Simulation summary

compound & space group & system & functional & remark & result \\
\hline
CuScOTe & P4/nmm & - & r2SCAN & - & phonon cutoff frequency 589 cm-1; highest Γ-point LO phonon wavenumber 566 cm-1; phonon band centre 212 cm-1; equivalent Debye temperature for the first phonon frequency moment 407 K; width of the widest forbidden frequency range between phonon bands 0 cm-1; E_ZPE 39.4 meV atom⁻¹ \\
TiFeRuSn & F-43m & - & r2SCAN & - & titanium phonon band centre 232 cm-1; iron phonon band centre 213 cm-1; ruthenium phonon band centre 188 cm-1; tin phonon band centre 171 cm-1 \\
monoclinic ZrO2 & P21/c & - & r2SCAN & - & square root of the a-axis mean-square displacement of Zr at 298 K 0.055 Å; rms displacement u_rms of Zr along [010] at T = 298 K 0.053 Å; square root of the c-axis mean-square displacement (MSD) of Zr at 298 K 0.055 Å; square root of the a-axis mean-square displacement of O at 298 K 0.071 Å; rms displacement u_rms of O along [010] at T = 298 K 0.075 Å; square root of the c-axis mean-square displacement (MSD) of O at 298 K 0.074 Å \\
AsTeO5 & C2/c & - & r2SCAN & has imaginary modes; may be too low, without LO-TO splitting & phonon cutoff frequency 827 cm-1 \\
Li2TaO3 & C2/m & - & HSE06+SOC & - & Seebeck coefficient α (undoped, direction of maximum σ, T = 900 K) -113 μV K⁻¹; undoped Seebeck coefficient along the second-best conducting direction at 900 K 703 μV K⁻¹; thermoelectric power of the undoped crystal along its least conducting principal axis at 900 K -588 μV K⁻¹ \\
TlAgZnF6 & P-31c & - & r2SCAN & without LO-TO splitting & ω_max(Γ) 426 cm-1 \\
CaPtSi3 & I4mm & holes & r²SCAN+SOC & The undoped crystal's own electrons and holes change the coefficient by 10 μV/K or more up to 10²¹ per cm³ at 300 K, up to 10²¹ at 600 K and up to 10²¹ at 900 K, and the second set's often at heavier doping and lower temperature too. Those values, of which some even have their sign reversed, hang on the overlap, and on giving electrons and holes the same relaxation time & Seebeck coefficient at 900 K and a carrier concentration of 1e+18 cm⁻³ -4 μV K⁻¹; Seebeck coefficient at 900 K and a carrier concentration of 1e+19 cm⁻³ -4 μV K⁻¹; Seebeck coefficient at 900 K and a carrier concentration of 1e+20 cm⁻³ -4 μV K⁻¹; Seebeck coefficient at 900 K and a carrier concentration of 1e+21 cm⁻³ -3 μV K⁻¹ \\
HfFe6Ge6 & P6/mmm & - & r2SCAN & may be too low, without LO-TO splitting & phonon cutoff frequency 329 cm-1 \\
CuCrS2 & R3m & - & r2SCAN & - & switching energy barrier ΔE (upper limit) 160 meV atom⁻¹; polar double-well depth (upper bound) 35.4 meV atom⁻¹; energy of the nonpolar reference structure relative to the polar phase 35.4 meV atom⁻¹ \\
Ag6SiO4(SeO4) & I41/amd & - & r²SCAN+SOC & The undoped crystal's own electrons and holes change the coefficient by 10 μV/K or more up to 10²⁰ per cm³ at 300 K, up to 10²⁰ at 600 K and up to 10²¹ at 900 K, and the second set's often at heavier doping and lower temperature too. Those values, of which some even have their sign reversed, hang on the gap, and on giving electrons and holes the same relaxation time. r2SCAN can close a real gap. HSE06 gives these bands a gap of 0.81 eV & σ/τ at zero doping and T = 300 K 1.0 ×10¹⁸ per Ω m s; σ/τ at zero doping and T = 600 K 2.8 ×10¹⁸ per Ω m s; σ/τ at zero doping and T = 900 K 5.1 ×10¹⁸ per Ω m s \\
WMo3Se2S6 & P-6m2 & - & r²SCAN and r²SCAN+rVV10 & - & optical permittivity ε_opt 11.8; ionic contribution to the dielectric constant 0.14; refractive index n 3.44; birefringence δ 1.403; reflectance in the transparent region below the gap 0.302; αe 41.9 Å³ per formula unit \\
Na2ZnSiO4 & Pc & at T = 300 K & r2SCAN & - & κL along a in a single 100 nm grain 3.4 W/(m K); b-axis lattice thermal conductivity of a single 100 nm grain 2.6 W/(m K); grain-interior phonon thermal conductivity parallel to c at 100 nm grain size 3.8 W/(m K) \\